Calculated properties

| compound | space group | system | functional | lowest zone-centre optic mode frequency (negative when imaginary) [cm^-1] |
|---|---|---|---|---|
| HfPtS4 | P2/m | -1.5% uniaxial strain along [001] | PBE+D3(BJ) | -83.91 |